First-principles data

* silicon (space group Fd-3m), ordered Mg-for-Si substitution (1 per 16 Si sites), neutral Si15Mg cell of symmetry F-43m, in tension along [111], other stresses relaxed: r2SCAN strain energy at 1% tensile strain 0.7 meV per atom, strain energy at 2.5% tensile strain 4.2 meV per atom, strain energy at 5% tensile strain 15.7 meV per atom, strain energy at 7.5% tensile strain 36.0 meV per atom, strain energy at 10% tensile strain 65.8 meV per atom, strain energy at 12.5% tensile strain 104.0 meV per atom